Ga segregated at the Σ7 (321)[1̄11] symmetric tilt grain boundary in fcc Al, substituting on the most open Al site, one solute atom per 1.19 nm² by r²SCAN (remark: this method missed its lab check) => solute segregation energy, referenced to a substitutional site in bulk Al (negative values favour segregation) -0.16 eV